DFT results

We ran r²SCAN on Li3SbO4 (P2/c) (remark: without LO-TO splitting) and found that its top optical phonon is 722 cm⁻¹.

We ran r²SCAN on CuInZrS3 (Cmcm) (remark: without LO-TO splitting) and found that its top optical phonon is 339 cm⁻¹.

When Sr2AuAs (Fm-3m) is calculated with r2SCAN+rVV10 (remark: without LO-TO splitting), the top optical phonon is 130 cm⁻¹.

When Cu3Sn (P6_3/mmc) is calculated with r²SCAN (remark: without LO-TO splitting), the top optical phonon is 221 cm⁻¹.

When ordered W0.5Mo0.5Te1.5Se0.5 (P-6m2) is calculated with r2SCAN+rVV10 (remark: without LO-TO splitting), the top optical phonon is 296 cm⁻¹.

When Sr3AsN (Pnma) is calculated with r2SCAN+rVV10 (remark: without LO-TO splitting), the top optical phonon is 431 cm⁻¹.

We ran r²SCAN on RbUO3Cl (P21/m) (remark: without LO-TO splitting) and found that its top optical phonon is 840 cm⁻¹.

We ran r²SCAN on SrHgO2 (R-3m) (remark: without LO-TO splitting) and found that its top optical phonon is 656 cm⁻¹.